When PdCoGeSi (Pm, monoclinic) is calculated with GGA-PBEsol, the formation energy is -0.5 eV per atom. When Cd2TiO4 (Pbam, orthorhombic) is calculated with GGA-PBEsol (remark: doubtful: it includes the strain energy of another functional's geometry), the formation energy is -1.9 eV per atom. We ran revPBE on RuCoNi2Si8 (P2/m, monoclinic) (remark: doubtful: it includes the strain energy of another functional's geometry) and found that its formation energy is -0.3 eV per atom. When Zr2TiS6 (P-3m1, trigonal) is calculated with GGA-PBEsol (remark: doubtful: it includes the strain energy of another functional's geometry), the formation energy is -1.2 eV per atom. We ran GGA-PBEsol on CaHfAl5Sb5 (Cm) and found that its formation energy is -0.2 eV per atom. We ran GGA-PBEsol on SiO2 (silica) (P6_222, hexagonal) and found that its formation energy is -2.8 eV per atom. Experimentally, SiO2 (amorphous, vitreous) has a formation enthalpy of -903.49 kJ/mol (298 K). We ran GGA-PBEsol on Ti2Ta2Al5Ni (P4mm) and found that its formation energy is -0.4 eV per atom. When NbBiI (P3m1, trigonal) is calculated with DFT-LDA, the formation energy is -0.2 eV per atom. We ran r2SCAN meta-GGA on KNa2BN2 (I4/mmm, tetragonal) and found that its formation energy is -0.7 eV per atom. When GdLa2Cd2As6 (C2/m, monoclinic) is calculated with PBE+U, the formation energy is -0.9 eV per atom. When La2PtAlPb2 (Imm2, orthorhombic) is calculated with r2SCAN meta-GGA (remark: doubtful: it includes the strain energy of another functional's geometry), the formation energy is -0.7 eV per atom. When CdHfO3 (Cm) is calculated with r2SCAN meta-GGA (remark: doubtful: it includes the strain energy of another functional's geometry), the formation energy is -2.7 eV per atom.